With SevenNet-l3i5 (machine-learned potential), we obtain for the YFeIrSi2 (1 0 0) surface (I-4m2) (6.0 Å film) a specific surface energy of 1.80 J m⁻².

Calculations on the (10-11) surface of hcp Al (P63/mmc) (15.3 Å film) with r2SCAN meta-GGA yield a specific surface energy of 0.94 J m⁻². As measured, Al (fcc, Fm-3m) has a mean surface energy of 1.1 J/m².